First-principles data

We ran LAK on r²SCAN geometries on an H atom (of a hydroxyl; nearest O at 1.002 and 1.70 Å; its O has Ga at 1.90 Å (which has 4 O), Ga at 2.06 Å (5 O)) at an O vacancy holding two H (charge +2; as one H on metal and a hydroxyl; the missing O was bonded to 1 Ga and 2 Zn; nearest metals Ga at 2.1 Å, Zn at 2.2 Å, Zn at 2.5 Å, Zn at 3.3 Å and Ga at 3.9 Å) in low-density a-InGaZnO4 (ρ = 5.53 g/cm³) (remark: such values missed their lab check, which had only other elements; a learned potential made the glass) and found that its nuclear quadrupole coupling constant C_Q of ²H is 0.185 MHz and its ηQ is 0.08.